DFT results

Compound	Space group	System	Method	Remark	Result
TlLi$_3$Te$_3$	Pm$\bar{3}$m, #221	tin substituting for thallium, on 1 of 8 sublattice sites	optB88-vdW	doubtful	DOS within ~0.4 eV of E$_F$ 0.375 states/eV per atom
WGeSi	I4mm, #107	indium substituting for silicon, 11.1% In-doped	r²SCAN+SOC	-	DOS within ~0.4 eV of E$_F$ 0.216 states/eV per atom
HfTi2N3	P-3m1	-	r2SCAN meta-GGA	-	DOS within ~0.4 eV of E$_F$ 0.364 states/eV per atom
NbSrKPO$_6$	F$\bar{4}$3m, #216	tantalum substituting for niobium, on 1 of 4 sublattice sites	DFT (PBEsol)	-	DOS within ~0.4 eV of E$_F$ 0.370 states/eV per atom
NbSrO$_3$	P4/mbm, #127	-	DFT-LDA	-	DOS within ~0.4 eV of E$_F$ 0.239 states/eV per atom
beta-diniobium nitride	-	neutral nitrogen vacancy (site 2 of 2), calculated in a cell of 27 atoms	DFT (PBE)	-	DOS within ~0.4 eV of E$_F$ 0.517 states/eV per atom
MnFe2Pt	Pmm2	Pb substituting for Pt (8-fold site), 25% Pb	DFT (PBE)	-	DOS within ~0.4 eV of E$_F$ 1.031 states/eV per atom; spin polarization around the Fermi energy -36.97 %; net magnetic moment of the simulation cell (spin only) 35.58 μB; largest local spin magnetic moment μ$_{spin}$ 3.252 μB
CrTiS4	Cmmm	-	DFT (PBE)	-	DOS within ~0.4 eV of E$_F$ 0.439 states/eV per atom; spin polarization around the Fermi energy 66.64 %; largest local spin magnetic moment μ$_{spin}$ 2.118 μB
WTaSSe$_3$	P3m1, #156	-	DFT-LDA	doubtful	DOS within ~0.4 eV of E$_F$ 0.367 states/eV per atom
In2PSb	P3m1	Cd substituting for In (next to 1 P and 3 Sb), 1 in 18	DFT (PBEsol)	-	DOS within ~0.4 eV of E$_F$ 0.111 states/eV per atom
Ba2FeNbO6	P4/mmm	Cl substituting for O (next to 1 Fe and 1 Nb), 4.17% Cl	r2SCAN meta-GGA	not the ground state	DOS within ~0.4 eV of E$_F$ 0.180 states/eV per atom; spin polarization around the Fermi energy -62.48 %; net magnetic moment of the simulation cell (spin only) 18.01 μB; largest local spin magnetic moment μ$_{spin}$ 3.895 μB
Hf5C2N3	C2/m	W substituting for Hf (site 3 of 3), 6.67% W	DFT (PBEsol)	-	DOS within ~0.4 eV of E$_F$ 0.242 states/eV per atom
GaBSb$_2$	R3m, #160	neutral antimony vacancy (next to 1 B and 3 Ga), calculated in a cell of 28 atoms	DFT (PBEsol)	-	DOS within ~0.4 eV of E$_F$ 0.183 states/eV per atom
SbVS$_4$	P$\bar{6}$m2, #187	-	DFT-LDA	-	DOS within ~0.4 eV of E$_F$ 0.574 states/eV per atom; spin polarization around the Fermi energy -12.20 %; largest local spin magnetic moment μ$_{spin}$ 0.663 μB
ThSi	Pnma	Sc substituting for Th, 1 in 16	r2SCAN meta-GGA	-	DOS within ~0.4 eV of E$_F$ 0.661 states/eV per atom
CoAuAs$_2$	P$\bar{3}$m1, #164	neutral arsenic vacancy, calculated in a cell of 36 atoms	rSCAN	-	DOS within ~0.4 eV of E$_F$ 0.649 states/eV per atom
Al$_4$Li$_9$	P$\bar{1}$, #2	-	PW91	-	DOS within ~0.4 eV of E$_F$ 0.247 states/eV per atom
Au$_5$Ba	P6/mmm, #191	neutral gold vacancy (6-fold site), calculated in a cell of 36 atoms	r2SCAN meta-GGA	-	DOS within ~0.4 eV of E$_F$ 0.380 states/eV per atom
Cd$_2$P$_3$	C2/m, #12	-	DFT (PBEsol)	-	DOS within ~0.4 eV of E$_F$ 0.300 states/eV per atom
hcp Y	P63/mmc	neutral Y interstitial, 36-atom cell	SCAN	-	DOS within ~0.4 eV of E$_F$ 1.432 states/eV per atom
TaTiGe$_2$Si$_2$	C2, #5	hafnium substituting for tantalum, on 1 of 6 sublattice sites	DFT (PBE)	-	DOS within ~0.4 eV of E$_F$ 0.292 states/eV per atom
ZrTi2N3	P-3m1	-	PW91	-	DOS within ~0.4 eV of E$_F$ 0.378 states/eV per atom
δ′-NbN	P63/mmc	-	DFT (PBE)	-	DOS within ~0.4 eV of E$_F$ 0.203 states/eV per atom
tr6-calcium disilicide	-	neutral silicon vacancy (site 2 of 2), calculated in a cell of 24 atoms	DFT (PBEsol)	-	DOS within ~0.4 eV of E$_F$ 0.274 states/eV per atom